DFT results

a-Si<sub>3</sub>N<sub>4</sub> surface model with NH<sub>2</sub> and NH terminations (areal densities of 4.3 and 4.3 nm⁻², respectively), band of the rock of NH2 bonded to Si (mixed with the motion of the slab's own bonds; Si-N stretch of NH2 bonded to Si; the lower in wavenumber of 2 such; 4 modes per cell) at the reacting site before the step N-H* + HfCl4 → N-HfCl3* + HCl, cell area 1.2 nm² | r2SCAN+rVV10 (remark: such values missed their lab check in r2SCAN+rVV10; one small patch, and a learned potential made the glass) | harmonic wavenumber (intensity-weighted mean) 865 cm-1 | harmonic wavenumber with D in place of H 709 cm-1
α-cristobalite SiO2(101) with 4.9 single silanols per nm², band of the Si-O stretch of O bonded to Hf and Si (mixed with the Hf-O stretch of O bonded to Hf and Si; one mode per cell) at the reacting site before the step O-HfCl3* + MeOH → O-HfCl2(OMe)* + HCl (earlier: HfCl4 binds at O-H and loses Cl as HCl), 1.6 nm² cell | PBEsol (remark: such values missed their lab check in r2SCAN+rVV10) | harmonic wavenumber 1008 cm-1
GaAs (gallium arsenide), Li interstitial defect (Li<sub>i</sub>), charge +1, Td symmetry, local vibrational mode: the only one, 3-fold degenerate | HSE06 at r2SCAN's lattice | harmonic wavenumber (64-site cell, one k-point) 361 cm-1
hydroxyl-terminated α-Al<sub>2</sub>O<sub>3</sub>(0001) (15.3 μ-OH/nm²), band of the bend of OH bonded to two Al (the 3rd highest in wavenumber of 4 such; one mode per cell) at the reacting site after the step O-H* + MoF6 → O-MoF5* + HF, cell area 1.4 nm² | r2SCAN+rVV10 (remark: such values missed their lab check in r2SCAN+rVV10; the product may have lower forms) | harmonic wavenumber 775 cm-1
adsorbate-free Ru(0001), band of the C-C stretch of CH bonded to two C and Co (the lower in wavenumber of 2 such; one mode per cell) at the reacting site after the step CoCp(CO)2 → Co(C5H5)(CO)* + CO*, cell area 1.0 nm² | rev-vdW-DF2 (remark: such values missed their lab check in r2SCAN+rVV10; the product may have lower forms) | harmonic wavenumber 1106 cm-1
alpha-quartz germanium dioxide, H–Al complex (H<sub>i</sub>–Al<sub>Ge</sub>), charge 0, C1 symmetry, local vibrational mode: the highest of 6, mainly a stretch of O-H | RPBE at r2SCAN's lattice | harmonic wavenumber 3375 cm-1
amorphous HfO<sub>2</sub> with 6.7 OH/nm², band of the bend of OH bonded to two Hf (mixed with the Hf-O stretch of OH bonded to two Hf; the 6th highest in wavenumber of 6 such; one mode per cell) at the reacting site before the step O-H* + O-HfCl3* → (O)2HfCl2* + HCl (earlier: HfCl4 binds at O-H and loses Cl as HCl), cell area 1.2 nm² | rev-vdW-DF2 (remark: such values missed their lab check in r2SCAN+rVV10; one small patch, and a learned potential made the glass) | harmonic wavenumber 477 cm-1
otherwise H-terminated Si(111), band of the antisymmetric deformation of GeH3 bonded to Si (4 modes per cell) at the reacting site after the step Ge2H6(g) → GeH3* + GeH3* (at two neighbouring top atoms (bare Si and bare Si)), cell area 1.2 nm² | PBEsol (remark: the product may have lower forms) | harmonic wavenumber (intensity-weighted mean) 838 cm-1
adsorbate-free Ir(111), band of the antisymmetric deformation of CH3 bonded to Al and Ir (the lower in wavenumber of 2 such; one mode per cell) at the reacting site before the step Cl* + AlMe2* → AlMe2Cl (earlier: AlMe2Cl monomer dissociates at its bond to Cl), cell area 1.0 nm² | rev-vdW-DF2 (remark: such values missed their lab check in r2SCAN+rVV10) | harmonic wavenumber 1370 cm-1
HfZrO<sub>4</sub> (HZO) (space group Pc), Si–Sc complex (Si<sub>Hf</sub>–Sc<sub>Hf</sub>), polar orthorhombic phase, Hf and Zr in alternate (001) planes, charge -1, C1 symmetry, local vibrational mode: the 3rd highest of 3 | r2SCAN (remark: its lab check passed, but had no case like this; the structure may be metastable in r2SCAN; may lie within the host's longitudinal optical band) | harmonic wavenumber 819 cm-1 | harmonic wavenumber (³⁰Si in place of ²⁸Si at the defect's Si) 809 cm-1
amorphous InGaZnO4 with 6.9 OH per nm², band of the Si-O stretch of O bonded to Ga and Si (mixed with the Ga-O stretch of O bonded to Ga and Si; one mode per cell) at the reacting site before the step O-H* + O-SiH3* → (O)2SiH2* + H2 (earlier: SiH3(NiPr2) binds at O-H and loses NiPr2 as HNiPr2), 1.2 nm² cell | rev-vdW-DF2 (remark: such values missed their lab check in r2SCAN+rVV10; one small patch, and a learned potential made the glass) | harmonic wavenumber 968 cm-1
bare Mo(110), band of the bend of CH bonded to two C and two Mo (the 7th highest in wavenumber of 7 such; 3 modes per cell) at the reacting site before the step C5H5* → C5H4* + H* (earlier: Cp is adsorbed alone), 1.1 nm² cell | PBEsol (remark: such values missed their lab check in r2SCAN+rVV10) | harmonic wavenumber (intensity-weighted mean) 745 cm-1
anatase TiO2 (space group I41/amd), Al on Ti's site next to N on O's site, charge +4, C1 symmetry, local vibrational mode: the 3rd highest of 4 | r2SCAN (remark: its lab check passed, but had no case like this; the structure may be metastable in r2SCAN; may lie within the host's longitudinal optical band) | harmonic wavenumber 924 cm-1 | harmonic wavenumber (¹⁵N in place of ¹⁴N at the defect's N) 920 cm-1
GaN (gallium nitride), vacancy–P complex (V<sub>N</sub>–P<sub>N</sub>), charge +1, C1 symmetry, local vibrational mode: the 3rd highest of 3, mainly a stretch of Ga-P, in a phonon gap | HSE06 at r2SCAN's lattice (remark: its lab check passed, but had no case like this) | harmonic wavenumber 448 cm-1
wurtzite ZnO (space group P63mc), N on O's site next to Na on Zn's site, charge +4, C1 symmetry, local vibrational mode: the 3rd highest of 5 found about its light atoms | RPBE at r2SCAN's lattice (remark: its lab check passed, but had no case like this; further local modes may be missing) | harmonic wavenumber 805 cm-1